Calculated properties

amorphous SiO2 with 4.1 OH/nm², reaction O-H* + GeH4 → O-GeH3* + H2, 1.45 nm² surface unit cell, gas-phase pressure of 10 Pa / transition-state theory on r2SCAN+rVV10 (remark: this method missed its lab check on sticking probabilities; one patch of a glass that a learned potential made; the adsorbed and transition states count from slightly different forms of the surface; the slab has a lower form) / base-10 logarithm of the per-site net rate in s⁻¹ at 150 °C, assuming no competing reactions -15.7 / base-10 logarithm of the per-site net rate in s⁻¹ at 250 °C, assuming no competing reactions -12.5 / base-10 logarithm of the per-site net rate in s⁻¹ at 350 °C, assuming no competing reactions -10.3 / base-10 logarithm of the per-site net rate in s⁻¹ at 450 °C, assuming no competing reactions -8.6
amorphous Al2O3 with 7.2 OH/nm², reaction O-H* + HfCl4 → O-HfCl3* + HCl at a full inhibitor layer of aniline (bound by aniline + OH* → C6H6N* + H2O; 4.5 per nm²), less one molecule per cell,, 1.11 nm² surface unit cell, gas-phase pressure of 10 Pa / transition-state theory on optB88-vdW//r2SCAN+rVV10 (remark: not checked against measurements; a higher saddle may lie on the way; from a constrained structure, not a true saddle; one patch of a glass that a learned potential made; the slab has a lower form; with estimated vibrations) / base-10 logarithm of the per-site net rate in s⁻¹ at 150 °C, assuming no competing reactions 1.4 / base-10 logarithm of the per-site net rate in s⁻¹ at 250 °C, assuming no competing reactions 2.9 / base-10 logarithm of the per-site net rate in s⁻¹ at 350 °C, assuming no competing reactions 2.6
bare Ru(0001), reaction Ru(tmm)(CO)3 → C7H5O3Ru* + H* (by C-H scission; Ru(tmm)(CO)3 = tricarbonyl(trimethylenemethane)ruthenium) at a full inhibitor layer of C6H6 (bound by C6H6 → C6H6*; 2.5 per nm²), 1.57 nm² cell, gas at 10 Pa / transition-state theory on r2SCAN+rVV10 (remark: not checked against measurements; an inhibitor lifts off the surface, over an unknown barrier; from a constrained structure, not a true saddle; includes a rearrangement of the surface; the inhibitors move aside, over an unknown barrier; the top may be a constrained point on the way into the layer; with estimated vibrations) / base-10 logarithm of the per-site net rate in s⁻¹ at 150 °C, assuming no competing reactions -11.4 / base-10 logarithm of the per-site net rate in s⁻¹ at 250 °C, assuming no competing reactions -9.6 / base-10 logarithm of the per-site net rate in s⁻¹ at 350 °C, assuming no competing reactions -8.2
a-Si3N4 with 4.3 NH2/nm² and 4.3 NH/nm², reaction [C4H10O3Si]H* + Ru(EtCp)2 → [C4H10O3Si]Ru(EtCp)* + EtCpH (Ru(EtCp)2 = bis(ethylcyclopentadienyl)ruthenium) at a full inhibitor layer of butyltrihydroxysilane (bound by Si(nBu)(OH)3 + NH2* → SiC4H11O3* + NH3; 3.4 per nm²), less one molecule per cell,, 1.16 nm² surface unit cell, gas-phase pressure of 10 Pa / transition-state theory on rev-vdW-DF2//r2SCAN+rVV10 (remark: not checked against measurements; its edge-sharing tetrahedra may be unusually reactive; one patch of a glass that a learned potential made; the product can fall back, so it assumes a further step that takes 1 s; the reference layer relaxed to a lower form; the slab has a lower form; with estimated vibrations) / base-10 logarithm of the per-site net rate in s⁻¹ at 150 °C, assuming no competing reactions -16.2 / base-10 logarithm of the per-site net rate in s⁻¹ at 250 °C, assuming no competing reactions -13.9 / base-10 logarithm of the per-site net rate in s⁻¹ at 350 °C, assuming no competing reactions -11.1
bare W(110), reaction [C2H3O2]* + MoF6 → F* + [C2H3O2]MoF5* at a full inhibitor layer of acetic acid (bound by AcOH → C2H3O2* + ½ H2; 7.4 per nm²), 1.48 nm² cell, gas at 10 Pa / transition-state theory on rev-vdW-DF2//r2SCAN+rVV10 (remark: not checked against measurements; each molecule is taken to wait as the bound ion; the adsorbed precursor is ionized, so this holds only at about one per cell; with estimated vibrations) / base-10 logarithm of the per-site net rate in s⁻¹ at 250 °C, assuming no competing reactions -22.3 / base-10 logarithm of the per-site net rate in s⁻¹ at 400 °C, assuming no competing reactions -16.0 / base-10 logarithm of the per-site net rate in s⁻¹ at 550 °C, assuming no competing reactions -13.0
amorphous HfO2 with 6.7 OH/nm², reaction [C4H9S]* + MoCl5 → Cl* + [C4H9S]MoCl4 at a full inhibitor layer of butanethiol (bound by BuSH + OH* → C4H9S* + H2O; 3.3 per nm²), less one molecule per cell,, 1.19 nm² surface unit cell, gas-phase pressure of 10 Pa / transition-state theory on HSE06-D3(BJ)//r2SCAN+rVV10 (remark: not checked against measurements; from a constrained structure, not a true saddle; in the adsorbed product the ligand only bridges to the surface; one patch of a glass that a learned potential made; the products lie above the transition state; with estimated vibrations) / base-10 logarithm of the per-site net rate in s⁻¹ at 250 °C, assuming no competing reactions 4.1 / base-10 logarithm of the per-site net rate in s⁻¹ at 400 °C, assuming no competing reactions 4.1 / base-10 logarithm of the per-site net rate in s⁻¹ at 550 °C, assuming no competing reactions 4.0
clean TiN(100) surface, reaction [C3H7O]* + Ru(EtCp)2 → EtCp* + [C3H7O]Ru(EtCp) (Ru(EtCp)2 = bis(ethylcyclopentadienyl)ruthenium) at a full inhibitor layer of isopropanol (bound by iPrOH → C3H7O* + ½ H2; 5.0 per nm²), 1.78 nm² surface unit cell, gas-phase pressure of 10 Pa / transition-state theory on r2SCAN+rVV10 (remark: not checked against measurements; from a constrained structure, not a true saddle; its electronic state is in doubt; the final products' energy is unknown; with estimated vibrations) / base-10 logarithm of the per-site net rate in s⁻¹ at 150 °C, assuming no competing reactions -99.0 / base-10 logarithm of the per-site net rate in s⁻¹ at 250 °C, assuming no competing reactions -80.3 / base-10 logarithm of the per-site net rate in s⁻¹ at 350 °C, assuming no competing reactions -67.5